Q: What does r2SCAN on r2SCAN+rVV10 geometries give for a free-standing (111) film of 6 cation layers cut from monoclinic (P21/c) ZrO2 (bare, doped with 2 N for O and 1 O vacancy per 49 Å² cell, dopants in the outermost cation layer) (remark: not checked against measurements)?
A: The solution energy with NH3 consumed and H2O released is 2.652 eV per N and the vacuum-level offset of the doped film minus that of the undoped film (dopant-side face relative to the opposite face) is -0.68 eV.